DFT results

Compound, Symmetry, Theory, Remark, Result
Na2GaCrO4, "P2/m, no. 10", r2SCAN+U, -, distance to the next valence band of its spin 0.07 eV
FeSe2F2, "Cmmm, no. 65", r2SCAN+rVV10, -, formation energy -1.22 eV per atom
Nb4CTe5, "C2/m, no. 12", r²SCAN, "metallic, and in good metals electrons carry most of the heat", bulk over shear modulus 1.32; longitudinal sound speed 3.58 km/s; transverse sound speed 2.20 km/s; mean sound speed 2.43 km/s; Debye temperature 254 K; minimum lattice thermal conductivity 0.55 W/(m K)
Cs2Au2GeS4, "Fddd, no. 70", r2SCAN+rVV10, -, energy above hull 0.0 meV/atom; cohesive energy 3.67 eV/atom; density 5.55 g/cm³; formation energy with spin-orbit coupling -0.823 eV/atom
Na3MnCr3Se8, "R-3m, no. 166", r²SCAN, -, magnetisation 0.43 T
LaPd2SnP, "P4/nmm, no. 129", r²SCAN, -, reflectance (450 nm) 41 %; reflectance (550 nm) 47 %; reflectance (633 nm) 44 %; reflectance (650 nm) 44 %
Fe2VGa, "Fm-3m, no. 225", r²SCAN, -, log moment slope with log volume 1.79; hydrostatic bulk modulus 159 GPa
AuSbSe, "Cm, no. 8", r2SCAN+rVV10, -, mean Bader basin volume (Au) 23.8 Å³; mean Bader basin volume (Sb) 24.3 Å³; mean Bader basin volume (Se) 25.0 Å³
Ru3CuAl4, "Pmmm, no. 47", r²SCAN, -, reflectance (450 nm) 42 %; reflectance (550 nm) 52 %; reflectance (633 nm) 49 %; reflectance (650 nm) 48 %
C12H13CuNO3, "P-1, no. 2", r2SCAN+rVV10, -, calculated least direct gap 1.54 eV
Tl2TmNpSe4, "P2/m, no. 10", r2SCAN+rVV10, -, volume 28.9 Å³ per atom
La4Sn2Bi, I-42d, r²SCAN, -, states at the Fermi level per eV per atom of its element (La 5d) 1.18; states at the Fermi level per eV per atom of its element (La 4f) 0.084; states at the Fermi level per eV per atom of its element (Sn 5s) 0.008; states at the Fermi level per eV per atom of its element (Sn 5p) 0.12; states at the Fermi level per eV per atom of its element (Bi 6s) 0.009; states at the Fermi level per eV per atom of its element (Bi 6p) 0.084